First-principles data

Compound & Space group & System & Method & Remark & E$_{vac}$ − E$_{CBM}$ [eV] \\
\hline
wurtzite AlP & P63mc & (10-10) surface, 6.6 Å film & HSE06@PBE & - & 3.63 \\
MgZnSe2 & R3m & (11-20) surface, 16.6 Å film & LDA & - & 4.29 \\
BaAg2TiS4 & I222 & (010) surface, 10.5 Å film & LDA & - & 4.95 \\
Si3N4 & - & (0001) film, about 7 Å thick, with As for the outermost N & HSE06@PBE & - & 3.91 \\
sodium aurate & #12 & (1 0 0) surface, film 8.9 angstroms in thickness & PBE+D4 & - & 4.68 \\
AgTlTe & Pnma & (010) surface, 4.9 Å film & PBE & - & 3.18 \\
Zn$_{3}$CdMgSe$_{5}$ & #44 & (1 0 0) surface, film 4.1 angstroms in thickness & PBEsol & - & 3.57 \\
In$_{4}$Te$_{2}$SeS & #6 & 2D form, 1 ML & PBEsol+D3(BJ) & doubtful & 4.26 \\